First-principles data

hybrid DFT (HSE06) predicts that trigonal KRuF6 in P312, #149 has a volume per atom of 19.5 Å3/atom.